First-principles data

Compound & Symmetry & Functional & Result \\
\hline
LiGe$_2$MoO$_6$ & C2/c, no. 15 & r2SCAN+U & mean Bader charge on lithium atoms 0.92 e; mean Bader charge on germanium atoms 2.48 e; mean Bader charge on molybdenum atoms 2.01 e; mean Bader charge on oxygen atoms -1.31 e \\
Ag$_5$Sb$_3$ & Cmmm, no. 65 & r²SCAN & mean Bader charge on silver atoms 0.02 e; mean Bader charge on antimony atoms -0.04 e \\
AgPtLa$_2$ & P2$_1$/m, no. 11 & r²SCAN & mean Bader charge on lanthanum atoms 1.42 e; mean Bader charge on platinum atoms -1.74 e; mean Bader charge on silver atoms -1.11 e \\
Al$_4$Pd$_6$Ca & P$\bar{6}$m2, no. 187 & r²SCAN & mean Bader charge on calcium atoms 1.43 e; mean Bader charge on palladium atoms -1.37 e; mean Bader charge on aluminum atoms 1.70 e \\
Pd3Au8 & C2/m & r²SCAN & mean Bader charge on palladium atoms 0.09 e; mean Bader charge on gold atoms -0.03 e \\
SnZn$_3$Sc$_2$ & Fmmm, no. 69 & r²SCAN & mean Bader charge on scandium atoms 1.44 e; mean Bader charge on zinc atoms -0.58 e; mean Bader charge on tin atoms -1.15 e \\
PtZr$_4$C$_2$ & Cmcm, no. 63 & r²SCAN & mean Bader charge on zirconium atoms 1.67 e; mean Bader charge on platinum atoms -2.36 e; mean Bader charge on carbon atoms -2.16 e \\
Cu$_4$HfY$_2$Ge$_4$ & Immm, no. 71 & r²SCAN & mean Bader charge on yttrium atoms 1.65 e; mean Bader charge on hafnium atoms 1.57 e; mean Bader charge on copper atoms -0.24 e; mean Bader charge on germanium atoms -0.97 e \\
Rh$_2$Fe & Cmmm, no. 65 & r²SCAN & mean Bader charge on iron atoms 0.69 e; mean Bader charge on rhodium atoms -0.34 e \\
CrFe3 & Immm & r²SCAN & mean Bader charge on chromium atoms 0.43 e; mean Bader charge on iron atoms -0.14 e \\
tetragonal lanthanum vanadate & - & r²SCAN & mean Bader charge on lanthanum atoms 2.26 e; mean Bader charge on vanadium atoms 2.26 e; mean Bader charge on oxygen atoms -1.13 e \\
Zn$_{11}$PtHf & C2/m, no. 12 & r²SCAN & mean Bader charge on hafnium atoms 1.52 e; mean Bader charge on platinum atoms -1.31 e; mean Bader charge on zinc atoms -0.02 e \\